barium gold zinc germanide Ba2Au3Zn4Ge (P-4m2), neutral Au self-interstitial, 30-atom simulation cell by BEEF-vdW => density of states within about 0.4 eV of the Fermi level 0.432 states/eV per atom
magnesium scandium oxide Mg3Sc9O2 (P-3m1) by BEEF-vdW => density of states within about 0.4 eV of the Fermi level 1.013 states/eV per atom
Ba4Sr4Ca5 (P-1), neutral Sr-on-Ca antisite (next to 4 Ba and 8 Ca), 26-atom cell by HSE12s => density of states within about 0.4 eV of the Fermi level 1.221 states/eV per atom
SrPdGe3 (I4mm), neutral Sr vacancy, 25-atom cell by r2SCAN => density of states within about 0.4 eV of the Fermi level 0.364 states/eV per atom
Ta-V-Sn compound Ta3V4Sn (P4/mmm), neutral antisite Sn on the vanadium sublattice, 32-atom simulation cell by PBEsol => density of states within about 0.4 eV of the Fermi level 1.100 states/eV per atom
Mn-Fe-Pd-Ni compound Mn5Fe7Pd2Ni2 (Pm), neutral antisite Mn on the Pd sublattice (next to 10 Fe and 2 Mn), 32-atom simulation cell by r2SCAN => density of states within about 0.4 eV of the Fermi level 0.782 states/eV per atom, spin polarisation near the Fermi level -46.55 %, net spin moment of the cell 80.53 μB, largest spin moment on one atom 3.508 μB
Au-Sn compound Au5Sn (R32), Co substitutional on Sn, 1/4 substitution by HSE12 (remark: doubtful) => density of states within about 0.4 eV of the Fermi level 0.271 states/eV per atom
HfTiMnRh (P4mm), neutral Hf-on-Ti antisite, 32-atom cell by PBEsol => density of states within about 0.4 eV of the Fermi level 0.435 states/eV per atom
zinc nickel selenide ZnNi2Se4 (I41/amd), neutral antisite Zn on the Ni sublattice, 28-atom simulation cell by LDA => density of states within about 0.4 eV of the Fermi level 0.580 states/eV per atom
scandium nitride Sc5N4 (R-3m) by HSE06 => density of states within about 0.4 eV of the Fermi level 0.300 states/eV per atom
Sc4GeC2Bi (P-6m2) by PBEsol => density of states within about 0.4 eV of the Fermi level 0.306 states/eV per atom
Ti-Co-Sn compound TiCoSn (P63/mmc), neutral Co-site vacancy, 36-atom simulation cell by mBEEF => density of states within about 0.4 eV of the Fermi level 0.827 states/eV per atom
Nb-Co compound NbCo7 (Fm-3m), Ti substitutional on Nb, 1/4 substitution by PBEsol => density of states within about 0.4 eV of the Fermi level 1.229 states/eV per atom, spin polarisation near the Fermi level -37.07 %, net spin moment of the cell 32.99 μB, largest spin moment on one atom 1.670 μB
TiCu2Ag6 (Immm) by r2SCAN => density of states within about 0.4 eV of the Fermi level 0.555 states/eV per atom, spin polarisation near the Fermi level 29.35 %, largest spin moment on one atom 1.294 μB
Nb2MoSe2Te4 (P3m1), Sb substitutional on Te (site 3 of 4), 1/16 substitution by r²SCAN+rVV10 (remark: doubtful: the cells may differ in a second way, such as a distortion that only some of them made, so their differences needn't come from the stated change) => density of states within about 0.4 eV of the Fermi level 0.575 states/eV per atom
lanthanum palladium aluminum silicide La2Pd3AlSi4 (P-4m2), neutral interstitial H atom, 40-atom simulation cell by r2SCAN => density of states within about 0.4 eV of the Fermi level 0.307 states/eV per atom